* CdZnCuMgSe4 (I-4, no. 82), at 6 gigapascals: r²SCAN density of states within about 0.2 eV of the Fermi level 0.597 states/eV per atom
* V3NbTa (Cm, no. 8), at 12 gigapascals: HSE density of states within about 0.2 eV of the Fermi level 0.888 states/eV per atom
* Co2YSiP (I4mm, no. 107): HSE density of states within about 0.2 eV of the Fermi level 0.289 states/eV per atom, spin polarisation near the Fermi level 0.73 %, largest spin moment on one atom 0.970 μB
* In3SbSe2 (I4/mmm, no. 139), uniaxially strained by +1.6% along [110]: DFT-LDA density of states within about 0.2 eV of the Fermi level 0.334 states/eV per atom, energy relative to the unstrained cell 1.907 meV/atom, uniaxial stress, positive in tension 1.512 GPa
* MnIrCaSi2 (I-4m2, no. 119): vdW-DF-cx density of states within about 0.2 eV of the Fermi level 0.484 states/eV per atom, spin polarisation near the Fermi level -34.00 %, largest spin moment on one atom 2.478 μB
* Cu2GeTe3 (Imm2), +2% biaxial strain in the (010) plane, other dimensions held: r²SCAN density of states within about 0.2 eV of the Fermi level 0.184 states/eV per atom, energy relative to the unstrained cell 8.374 meV/atom, mean in-plane stress, positive in tension 2.367 GPa
* rhombohedral CuLaO3: mBEEF density of states within about 0.2 eV of the Fermi level 0.258 states/eV per atom
* TaCr2 (Fd-3m), +2.25% biaxial strain in the (111) plane: LDA+SOC density of states within about 0.2 eV of the Fermi level 1.041 states/eV per atom, energy relative to the unstrained cell 12.80 meV/atom, mean in-plane stress, positive in tension 7.128 GPa
* AgCo2Zr2 (Immm, no. 71), biaxially strained by +0.75% in the (001) plane: AM05 density of states within about 0.2 eV of the Fermi level 0.889 states/eV per atom, spin polarisation near the Fermi level -5.18 %, largest spin moment on one atom 0.355 μB
* Rh4Cr (I4/m, no. 87), uniaxially strained by -0.5% along [100]: MGGAC density of states within about 0.2 eV of the Fermi level 0.948 states/eV per atom, spin polarisation near the Fermi level 24.50 %, largest spin moment on one atom 3.055 μB
* Zn3HfAg2 (P4/mmm, no. 123), keeping the Mg2HfZn3 lattice: r²SCAN density of states within about 0.2 eV of the Fermi level 0.424 states/eV per atom, Drude plasma energy (mean over directions) 5.661 eV, Drude plasma energy (in the basal plane) 5.885 eV, Drude plasma energy (along c) 5.184 eV, resistivity times mean free path, ρλ (mean over directions) 11.47 10⁻¹⁶ Ω m², resistivity times mean free path, ρλ (in the basal plane) 10.25 10⁻¹⁶ Ω m²
* NiSrSiN (P4/nmm, no. 129): OFR2 density of states within about 0.2 eV of the Fermi level 0.359 states/eV per atom
* GaZnPdBa (R3m, no. 160): SCAN+rVV10 density of states within about 0.2 eV of the Fermi level 0.462 states/eV per atom, mean Fermi velocity 6.104 10⁵ m/s
* alpha′-InAg3 (Pm-3m, no. 221): DFT-LDA density of states within about 0.2 eV of the Fermi level 0.284 states/eV per atom, mean Fermi velocity 12.51 10⁵ m/s
* TiPt4Al3 (I4/mmm): rVV10 density of states within about 0.2 eV of the Fermi level 0.469 states/eV per atom
* 1T-VTe2 (P-3m1, no. 164), biaxially strained by -1.5% in the (0001) plane: r2SCAN+D3(BJ) density of states within about 0.2 eV of the Fermi level 0.679 states/eV per atom, mean Fermi velocity 2.366 10⁵ m/s, spin polarisation near the Fermi level 73.79 %, largest spin moment on one atom 1.614 μB, energy relative to the unstrained cell 3.005 meV/atom, mean in-plane stress, positive in tension -1.057 GPa